First-principles data

Crystal	Case	Theory	Remark	Vertical emission energy if radiative (hole capture at charge -1) [eV]	Vertical photoionization energy (hole release from charge 0) [eV]
monoclinic hafnium dioxide	Sn(Hf)–Li(i) complex, spin-polarized, total moment 1 μB at charge state 0 and 0 μB at charge state -1, not the lowest-energy structure but a metastable one at charge state 0	HISS	one charge is never the lowest (negative U); the host also self-traps holes; such values missed their lab check	3.42	5.96